DFT results

Y₂NbVO₈ (I4̄); PET-MAD-S 1.6 (machine-learned potential) (remark: doubtful: the cell and its end members may not have kept one structure); energy of mixing from YNbO4 and YVO4 in the I41/a structure: 5.166 meV/atom